Simulation summary

[r²SCAN+rVV10] adsorbed COS on the NH-terminated TiN(111) surface, with NH groups occupying all of the next N positions, 1.08 intact molecules per nm² (remark: an idealized termination; at best metastable, as a reacted form is lower in r2SCAN+rVV10): shortest adsorbate-surface O(ads)···H(surf) contact (non-bonded) = 2.41 Å, largest change in C–O bond distance upon adsorption = 0.001 Å, largest change in S–C bond distance upon adsorption = 0.001 Å